DFT results

LaYFe2C4 (P1) (1 + 1 superlattice) was studied in DFT (PBEsol) (remark: doubtful), where its ρ equals 6.428 g/cm³, its mean NN distance equals 1.845 Å, its cell parameter a equals 3.720 Å, its lattice parameter b equals 3.757 Å, its lattice parameter c equals 7.300 Å and its average distance from Y to its 14 nearest neighbors equals 2.805 Å.
Within PBEsol+DMFT, TiFe2Al (P4/mmm) is found to have a maximum PM-phase persistent d-shell moment of 0.333 μB, a max. instantaneous d moment of 1.687 μB and a quasiparticle mass enhancement of 1.442.
Within rev-vdW-DF2, anti-CdI2-type Ta2C is found to have a K_0 of 265 GPa.
Within r2SCAN meta-GGA, La2FeIrPd2Sb4 (P21/m) (2 + 2 superlattice) is found to have an E_f of -0.77 eV/atom.